Mg2Cd4Se3Te3 [P3m1] by GLLB-SC → harmonic mean of the directional hole effective masses 0.344 mₑ
Al1 As4 Ga1 In2 [P-42m, No. 111], uniaxial strain ∥ [001]: +1.6% by rSCAN → harmonic mean of the directional hole effective masses 0.108 mₑ
Cu1 In1 O8 W2 [C2/c, No. 15], +2.4% (100) biaxial strain, out-of-plane dimension fixed by DFT-PBEsol → harmonic mean of the directional hole effective masses 1.878 mₑ, strain energy per atom 11.74 meV/atom, mean in-plane normal stress in the tension-positive convention 6.894 GPa
33R-carborundum, uniaxial strain ∥ [11-20]: -3% by DFT-PBEsol → harmonic mean of the directional hole effective masses 0.672 mₑ, strain energy per atom 14.36 meV/atom, stress along the uniaxial loading direction (positive for tension) -15.04 GPa; vs experiment: SiC (6H, P63mc): hole mass = 1 m_e (p-type, Hall measurements)